First-principles data

crystal, theory, shortest interfacial contact distance [Å], potential step due to the interface dipole [eV]
Fm-3m Pt(110)/Pm-3m TlBr(110), r2SCAN+rVV10, 2.48, 0.664